amorphous Nb2O5, reaction Nb-O + H2O → Nb-OH + H-O of one molecule with one Nb-O bond, at one 3.99 Å bond picked for a low transition state, with the attacked Nb bonded to 6 O, and the leaving O to 2 Nb at angles of 55° and 167° to the bond, before the molecule comes; r²SCAN+rVV10 (remark: a learned potential made the glass); QTAIM charge of the attacked Nb center 2.81 e; Bader charge q(O) of the leaving atom -1.05 e